Formula & System & Theory & Post-reaction HOMO level of the slab relative to E_vac (any gaseous by-product removed) [eV] & E_LUMO − E_vac of the slab after reaction, with any gaseous byproduct removed [eV] & Reaction-induced change in the cell's outward surface dipole, with any gaseous byproduct removed, relative to the surface before the step [e Å] \\
\hline
(101) face of α-cristobalite (SiO2) bearing 4.9 single silanols (≡Si–OH) per square nanometre & reaction O-La(C5H5)2* + H2O → O-La(C5H5)(OH)* + CpH (co-reactant's ligand exchange; following O-H* + LaCp3 → O-La(C5H5)2* + CpH; the grafted La is bonded to two O and two OH of the surface), 1.63 nm² cell & r2SCAN+rVV10 & -5.72 & -1.46 & 0.16 \\